Calculated properties

According to PBEsol+DMFT, CuRhZrSi2 [I-4m2] has a largest long-lived d-shell local moment in the paramagnetic state of 0.051 μ_B and a largest instantaneous d-shell magnetic moment of 1.129 μ_B.
At the SevenNet-l3i5 (machine-learned potential) level, ordered Pd2In0.5Ga2.5 [Cm] shows an atomic volume of 17.6 Å³ per atom.
At the DFT (PBEsol) level, ordered Mo0.5W2.5Al4 [Cmmm] shows an atomic volume of 15.2 Å³ per atom.
According to DD-r²SCANH, Fe substituting for Ga (site 1 of 2) in InGa2AlAs4 [Pmm2] (1 in 8) has a calculated largest gap near E_F of 0.736 eV, a calculated energy gap between occupied and unoccupied states of 0.736 eV, a total spin moment m_s of the cell of 5 μ_B and a largest local magnetic moment (spin contribution) of 3.731 μ_B.
According to r2SCAN meta-GGA, ordered Na2AlScTe2.5Se1.5 [Cm] has a hole effective mass (harmonic mean over directions) of 0.380 m₀ and an excess enthalpy over a mechanical mixture of P2/m Na2AlScTe4 and P2/m Na2AlScSe4 of 22.80 meV atom⁻¹.
At the r²SCAN+SOC level, the In2ZnPd3 (101) surface [P4/mmm] (12.0 Å film) shows a D(E) averaged from about 0.2 eV below to about 0.2 eV above E_F of 0.359 states/eV per atom.
At the r²SCAN+D3(BJ) level, ordered RuCl2.5Br0.5 [Amm2] shows an a of 5.651 Å, a cell parameter along the b axis of 10.57 Å and a lattice constant c of 6.211 Å.
According to r2SCAN meta-GGA, the ordered W1.5Mo0.5Cr (101) surface [P4/mmm] (8.7 Å film) has a D(E) averaged from about 0.2 eV below to about 0.2 eV above E_F of 0.894 states/eV per atom.
At the r²SCAN+D3(BJ) level, a sheet of Ni3GaTe2 [P63/mmc] (4 layers) shows an E_vac − E_F of 4.37 eV.
At the r²SCAN+rVV10 level, the (010) facet of iron monoaluminide (FeAl) [Imma] (8.0 Å film) shows a magnetic moment per atom of 1.22 Bohr magnetons per atom.
At the r2SCAN meta-GGA level, the HfCu2P2 (10-11) surface [P-3m1] (8.6 Å film) shows an E_vac − E_F of 5.34 eV.
According to HSE03, the AlAu2 (110) surface [Fm-3m] (4.2 Å film) has a calculated bandgap energy of 0.00 eV. When bulk AlAu2 (phase not stated) is measured, the band gap is 0 eV (metallic, no gap).
According to AM05, the (11-20) surface of TaW2MoN4 [P-6m2] (5.7 Å film) has an E_vac − E_F of 3.66 eV.
At the TASK level, Al3Np [Pm-3m] (remark: not the ground state) shows a D(E) averaged from about 0.4 eV below to about 0.4 eV above E_F of 1.059 states/eV per atom, a spin polarisation in the vicinity of the Fermi level of 68.72 % and a largest local magnetic moment (spin contribution) of 3.789 μ_B. In the lab, Al3Np (Pm-3m) shows an ordered moment of 1.2 μB (AuCu3 type, for Np, neutron diffraction or Mössbauer).
At the DFT-LDA level, the V(S)^0 defect (site 8 of 8) in ordered Hf0.5Zr0.25Ti0.25S2 [P3m1] (36-atom cell) shows a largest local magnetic moment (spin contribution) of 0.000 μ_B.
At the r2SCAN meta-GGA level, the (101) surface of V4SiSb2 [I4/mcm] (8.4 Å film) shows an E_surf of 1.60 J m⁻².
According to AM05, the (110) facet of cesium hexachlororuthenate (Cs2RuCl6) [Fm-3m] (3.6 Å film) has a calculated bandgap energy of 0.00 eV.
At the r2SCAN meta-GGA level, the CrBa3N3 (0001) surface [P63/m] (5.4 Å film) shows an E_surf of 0.54 J m⁻².
According to r2SCAN meta-GGA, the SnPb4Se2Te3 (010) surface [C2/m] (4.4 Å film) has an average nearest-neighbour interatomic distance of 2.912 Å, a geometric slab thickness excluding atomic radii of 2.466 Å and a shortest interatomic contact of 2.745 Å.
According to PET-OMAD-S (machine-learned potential), the Ir(i)^0 defect in IrRh3Ge4 [Pm] (32-atom cell, from the pure elements) has a formation energy of 2.75 eV.
At the DFT-LDA level, the Pd(Ni) defect in AlAuNiZr [P-6m2] (1 in 8) shows a D(E) averaged from about 0.4 eV below to about 0.4 eV above E_F of 0.490 states/eV per atom.
According to HISS, the Va(C)^0 defect (next to 2 Ta, 2 V and 2 W) in VW2Ta5C8 [Cm] (48-atom cell) has a D(E) averaged from about 0.4 eV below to about 0.4 eV above E_F of 0.275 states/eV per atom.
At the HSE06 hybrid DFT level, a (100) film of PdAu2Sn6 (about 10 Å thick (on the ordered crystal's own axes)) shows a calculated bandgap energy of 0.00 eV.
According to DFT (PBEsol), Pd4Sc5Si6 [Immm] has a D(E) averaged from about 0.4 eV below to about 0.4 eV above E_F of 0.336 states/eV per atom.
According to PBEsol+DMFT, the V(Co)^0 defect in CoTeS2 [R-3m] (28-atom cell) has a largest long-lived d-shell local moment in the paramagnetic state of 0.057 μ_B and a largest instantaneous d-shell magnetic moment of 1.298 μ_B.
At the r2SCAN meta-GGA level, the V(Si)^0 defect (site 2 of 3) in La3Sr3Si4 [C2] (30-atom cell) shows a D(E) averaged from about 0.4 eV below to about 0.4 eV above E_F of 0.518 states/eV per atom.
According to MS0, the Zr(Y) defect in BiCu2YO2Se2 [P4mm] (1 in 4) (remark: doubtful: the moment doesn't fit the electron count, so bands are partly filled on this k-mesh) has a total spin moment m_s of the cell of 0.771 μ_B and a largest local magnetic moment (spin contribution) of 0.407 μ_B.
At the DFT-LDA level, vacancy-ordered double perovskite rubidium hexabromotitanate(IV) shows an atomic volume of 28.6 Å³ per atom.
According to TM, the V(Zn)^0 defect (site 5 of 6) in Zn10Ni2Sc [P-1] (26-atom cell) has a D(E) averaged from about 0.4 eV below to about 0.4 eV above E_F of 0.438 states/eV per atom.
At the r2SCAN meta-GGA level, the V(Au)^0 defect in AuPdPt4 [P4/mmm] (24-atom cell) shows a mean radial displacement of the defect's first coordination shell (positive outward) of -0.036 Å and a maximum change in position of a host atom of 0.057 Å.
At the HSE06 hybrid DFT level, ordered La2Cu4GeSb0.5P2.5 [Fmm2] shows a D(E) averaged from about 0.4 eV below to about 0.4 eV above E_F of 0.123 states/eV per atom and an excess enthalpy over a mechanical mixture of P-4m2 La2Cu4GeSb3 and P-4m2 La2Cu4GeP3 of 7.501 meV atom⁻¹.
At the r2SCAN meta-GGA level, Cs2InCrI5Cl [I4mm] (remark: not the ground state) shows a magnetic moment per atom of 0.30 Bohr magnetons per atom.